DFT results

## gaseous GeCp2, name: bis(cyclopentadienyl)germanium
ωB97M-V//ωB97X-D3(BJ) results
energy change of the cation on relaxation from the neutral geometry (cation consists of weakly bound fragments): -0.75 eV

## beta-Si3N4 (space group P63/m), P on Si's site next to interstitial H, net spin 1 μB at charge +1 and 0 μB at charge 0
HSE06 results
remark: it has rearranged away from the named sites; one charge is never the lowest (negative U); such values missed their lab check
emission linewidth at 0 K for electron capture by the +1 charge state: 0.68 eV

## the reaction cyclo[C(CH2CH3)(O)CHCHCHCH]* → (EtCp)* + O* on Mo(110)
harmonic transition-state theory on optB88-vdW//rev-vdW-DF2 results
remark: the same calculation in rev-vdW-DF2 missed its lab check on barriers
base-10 logarithm of the forward reaction rate constant in s⁻¹ at 200 °C: 11.0
base-10 logarithm of the forward reaction rate constant in s⁻¹ at 300 °C: 11.4
base-10 logarithm of the forward reaction rate constant in s⁻¹ at 400 °C: 11.7
common logarithm of the rate constant of the back reaction in s⁻¹ per site, at 300 °C and unit coverages: -3.3

## Cl substituting for Co at the coincidence interface of Si-terminated CoSi2(111) with β-Si3N4(0001), one solute per 0.49 nm² of interface, lattice-matched at 4:1 surface cells with a 0° twist, mismatch strain of -1.2% and -1.2% taken up by Si3N4
PBEsol results
remark: the same calculation in r2SCAN missed its lab check; an idealized interface, with no sites tried inside the Si3N4; the fracture surfaces are metastable; includes a transfer of charge that parted faces wouldn't have
Δ(2γ_int) per solute atom in the Rice-Wang model, solute on the Si3N4 fracture surface (negative = embrittling): -1.66 eV

## amorphous indium gallium zinc oxide with an atomic ratio of In:Ga:Zn = 1:1:2, O atom (bonded to 2 In and 1 Zn at 1.85 to 2.13 Å), quenched structure 2, no defects
r2SCAN with semicore states results
remark: such values missed their lab check; a learned potential made the glass
electric quadrupole coupling constant C_Q of the O-17 nucleus: 5.89 MHz

## aluminium (Al) (space group #225), cleavage fracture on a (111) plane decorated with Rh_Al substitutional defects, 3.63 Rh atoms/nm² (1 per 4 primitive surface cells), charge-neutral supercell, cleaved between atomic layers 2.30 Å apart, Rh on the relaxed cleavage surface
r2SCAN results
work function (of the face with Rh): 4.22 eV

## gaseous CFCl2I, name: dichlorofluoroiodomethane
B2GP-PLYP-D3(BJ)//ωB97X-D3(BJ) results
vertical ionisation energy (VIE): 9.97 eV
adiabatic ionization energy: 9.87 eV

## defect complex of an oxygen vacancy and an added hydrogen atom near the a-Al2O3/a-InGa3Zn2O8 heterointerface, d_int = 4.9 Å (in a-InGa3Zn2O8, from interface #1)
r2SCAN results
remark: one site in one model; not checked against measurements
dissociation energy for release of a free H atom, defect charge q = +1 in both initial and final states: 2.81 eV

## benzaldehyde adsorbed on bare RuO2(110), adsorbed without dissociation, 0.85/nm²
vdW-DF2 results
minimum O-Ru distance between adsorbate O and surface Ru: 2.22 Å

## amorphous Al2O3 with 7.2 OH/nm², 1,2,4-triazole adsorbed, slab cell with a surface area of 1.11 nm²
rev-vdW-DF2//r2SCAN+rVV10 results
remark: not checked against measurements; includes a surface proton's move; one patch of a glass that a learned potential made; the slab has a lower form
adsorption energy for molecular (undissociated) adsorption, negative if favourable: -1.46 eV

## an isolated pair of neutral Ti and Tl atoms, lowest electronic state found, classical scattering by the repulsive part of the potential, by centre-of-mass energy
scalar-relativistic PBE0 results
remark: not checked against measurements
σ_m at 100 eV: 4.80 Å²
σ_m at 300 eV: 2.94 Å²
σ_m at 1000 eV: 1.61 Å²
σ_m at 3000 eV: 0.861 Å²

## polar orthorhombic (Pca21) ZrO2 with Ga on 3.12% of the cation sites and F on 1.56% of the anion sites, fully relaxed, one Zr31GaO63F SQS, lowest unconstrained polarization switching pathway found for 32 f.u.
HSE06 on r2SCAN+rVV10 geometries results
calculated band gap (at the transition state): 5.73 eV

## Ru(tmm)(CO)3 adsorbed on Ru(0001) precovered with 7.5 NH per nm², 1.59 nm² cell, tmm: trimethylenemethane
rev-vdW-DF2 results
remark: this method missed its lab check on clean surfaces
adsorption energy E_ads (negative = bound): -2.65 eV

## Al(N(CH3)2)2Cp adsorbed on Al-terminated Al3Ta(110)
r2SCAN+rVV10//rev-vdW-DF2 results
remark: the same calculation in rev-vdW-DF2 missed its lab check
formation energy referenced to the free CpAl(N(CH3)2)2 molecule: -3.23 eV
ΔE_f [Al(s), CH4(g), NH3(g), H2(g) reference]: 7.22 eV

## Cl in place of one Si atom 0.4 Å below the Sc-terminated ScSi(010) surface, axes c < a < b, Cl relaxes off the site
rev-vdW-DF2 results
signed vertical distance of Cl above the clean slab's top atoms: 1.26 Å
deviation of the chlorine atom from the regular lattice position: 1.66 Å
shortest Cl–Sc distance: 2.87 Å
net Bader charge of Cl: -0.86 e
maximum host-atom displacement: 0.12 Å

## a free-standing (011) film of 6 cation layers cut from polar orthorhombic (Pca21) HfO2, polar axis c, bare
r2SCAN on r2SCAN+rVV10 geometries results
remark: not checked against measurements; it may have no barrier to the lower form; only metastable
vacuum level offset ΔE_vac (positive polar face minus negative polar face): -1.31 eV

## (101)-oriented alpha-cristobalite SiO2 with 4.9 Q3 Si-OH surface sites per nm², gain peak (mostly the antisymmetric Si-O stretch of O bonded to two Si) in the infrared difference spectrum (after less before, reacting groups only, field normal to the surface, 20 cm-1 line width) of the step O-H* + SiMe2(NMe2)2 → O-SiMe2(NMe2)* + HNMe2, A_cell = 1.6 nm²
r2SCAN+rVV10 results
remark: not checked against measurements; the product may have lower forms
IR intensity increase ΔI per cell, as one line of the same peak height: 300 km/mol

## an isolated pair of neutral Ti and Ta atoms, lowest electronic state found, spin-unrestricted
scalar-relativistic r2SCAN results
number of spin-up minus spin-down electrons with the atoms 1.3 Å apart: 1
number of spin-up minus spin-down electrons with the atoms 1.4 Å apart: 1
number of spin-up minus spin-down electrons with the atoms 1.8 Å apart: 3
number of spin-up minus spin-down electrons with the atoms 2 Å apart: 3

## [Co(C4H5O6)(H2O)4]+ (solvent: water), octahedral, quartet, ligand bound by 1 alcohol OH and 1 carboxyl O, protonated at alcohol O, carboxyl O and coordinated alcohol O; ligand, in any protonation state: L-tartrate
ωB97M-V/SMD//B3LYP-D4 with no outer waters results
partial charge on Co from IAO population analysis: 1.43 e
intrinsic atomic orbital charge on the L-tartrate ligand: -0.74 e
mean IAO fragment charge per aquo ligand: 0.08 e
highest IAO charge on any H atom: 0.435 e
Co atomic spin density: 2.80

## underdense amorphous InGaZnO4 of density 5.24 g/cm³, nearest metal to an H on metal at an O vacancy holding one H (charge -1; with two electrons trapped on metals)
HSE06 on r2SCAN geometries results
remark: such values missed their lab check; a learned potential made the glass; some sites may ionize in a larger cell; most sites are probably less stable than at charge +1
average magnitude of C_Q(⁶⁷Zn) over 8 such Zn sites: 29.1 MHz
minimum magnitude of the ⁶⁷Zn quadrupolar coupling constant C_Q over 8 sites where that atom is Zn: 16.6 MHz
unsigned ⁶⁷Zn QCC (C_Q), max. over 8 Zn sites: 52.8 MHz
site-to-site variation in the absolute ⁶⁷Zn quadrupole coupling constant C_Q (1σ, 8 zinc sites): 12.9 MHz

## amorphous indium gallium zinc oxide with an atomic ratio of In:Ga:Zn = 3:1:2, O atom (bonded to 3 In and 1 Zn; 2.47 Å from the defect) at interstitial H (charge -1; as H on metal; nearest metals Ga at 1.7 Å, In at 1.9 Å, Zn at 2.2 Å, Ga at 3.0 Å and In at 3.4 Å)
HSE06 on r2SCAN geometries results
remark: such values missed their lab check; a learned potential made the glass; the structure isn't a minimum in HSE06; usually not the lowest form at this charge
electric quadrupole coupling constant C_Q of the O-17 nucleus: -1.43 MHz

## amorphous indium gallium zinc oxide with an atomic ratio of In:Ga:Zn = 10:1:1, O atom (bonded to 2 In and 1 Ga; 2.96 Å from the defect) at an O vacancy holding one H (charge -1; as H on metal; the missing O was bonded to 2 In and 1 Ga; nearest metals Ga at 2.0 Å, In at 2.7 Å, In at 3.0 Å, In at 3.1 Å and In at 3.4 Å)
HSE06 on r2SCAN geometries results
remark: such values missed their lab check; a learned potential made the glass; it may ionize in a larger cell; metals trap two of the electrons, and in HSE06 such forms are almost never as stable as charge +1; includes a lasting rearrangement of the glass
electric quadrupole coupling constant C_Q of the O-17 nucleus: 5.33 MHz

## amorphous In-Ga-Zn oxide (In:Ga:Zn = 4:1:1), O atom (bonded to 1 In, 2 Ga and 1 Zn; 2.68 Å from the defect) at interstitial H (charge +1; as a hydroxyl; nearest metals Ga at 2.4 Å, In at 2.7 Å, In at 2.7 Å, Ga at 2.9 Å and Ga at 3.1 Å)
r2SCAN results
remark: not checked against measurements; a learned potential made the glass; without the cell's charged background, about 0.2 eV higher per unit of positive charge; with the core hole its sign may differ
initial-state oxygen 1s core-electron binding energy minus its mean value in the film without defects: 0.06 eV
initial-state contribution to the O 1s binding energy shift, referenced to the same atom with no defect present: 0.18 eV

## fragmentation of an isolated W(CO)4 molecule into W(CO)3⁻ and CO upon electron attachment
PBE0-D3(BJ)//ωB97X-D3(BJ) results
remark: not checked against measurements
thermochemical threshold E_th(0 K): 0.20 eV